Calculated properties

## hydroxylated m-HfO₂(1̄11) with terminal and bridging OH coverages of 2.3 and 2.3 nm⁻², surface Hf atom (bonded to 6 O, and to N of the adsorbate; 1.8 Å below the adsorbate-free surface's top heavy atom; one of 2 alike) beside the adsorbed product of the step O-Zr(NMe2)3* + H2O → O-Zr(NMe2)2(OH)* + HNMe2 (earlier: Zr(NMe2)4 binds at O-H and loses NMe2 as HNMe2), 0.76 nm⁻² coverage
r2SCAN+rVV10 results
remark: the product may have lower forms
distance from Hf to its nearest bonded O neighbour: 2.08 Å
d_max(Hf–O): 2.28 Å
substrate–adsorbate bond distance d(Hf–N): 2.37 Å